First-principles data

compound	case	functional	remark	result
uncovered, distorted (100) face of TaN in its cubic phase	surface Ta atom (bonded to 5 N, and to Cl of the adsorbate; 0.6 Å below the adsorbate-free surface's top heavy atom) beside intact adsorbed AlMe2Cl, areal coverage of 0.65 per square nanometer	r2SCAN ΔSCF on r2SCAN+rVV10 geometries	its lab check passed, but had no case like this; the thin slab distorts; the surface is metastable, as it has a lower form; the slab is probably too thin, so it may be 0.4 eV off; its calibration, in a metal, may not carry over	binding energy of the Ta 4f7/2 photoemission line (zero at the Fermi level, calibrated using one measured line) 23.91 eV
bare Ta(110) surface	surface Ta atom (bonded to 10 Ta, and to 2 C and W of the adsorbate; level with the adsorbate-free surface's top heavy atom; one of 2 alike) beside the adsorbed product of the step W(CO)5* → W(CO)4* + CO* (earlier: W(CO)6 dissociates at its bond to CO), areal coverage of 0.81 per square nanometer	PBEsol ΔSCF on r2SCAN+rVV10 geometries	its lab check passed, but had no case like this; the product may have lower forms	binding energy of the Ta 4f7/2 photoemission line (zero at the Fermi level, calibrated using one measured line) 21.97 eV; Ta 4f7/2 binding energy shift relative to the substrate peak 0.41 eV